Simulation summary

scheelite-type lead tungsten oxide / G₀W₀@r²SCAN (with r²SCAN's spin-orbit coupling added) / smallest direct bandgap in single-shot GW (G₀W₀) with spin–orbit effects: 4.80 eV / calculated difference between the direct and fundamental band gaps (G0W0+SOC): 0.12 eV
TiV2B6 (R-3m) / GGA-PBE / net magnetic moment μ: 0.00 μB per atom
B3O4F (Pca21) / r²SCAN / theoretical density: 2.90 g/cc / formation energy ΔEcp relative to the most competing phases: 15 meV atom⁻¹ / E_coh per atom: 6.46 eV per atom
BaCuVS4 (I-4) / GGA-PBE / net magnetic moment μ: 0.00 μB per atom
BeCO3 (P3121) / r²SCAN+rVV10 / atomic volume: 8.6 Å³ per atom
CrSCl (F-43m) / GGA-PBE / calculated min. direct gap: 1.09 eV
Ba2InNbO6 (Fm-3m) / r²SCAN / net magnetic moment μ: 0.00 μB per atom
Sr2SbI (No. 227) / r²SCAN+rVV10 / formation energy: -1.57 eV per atom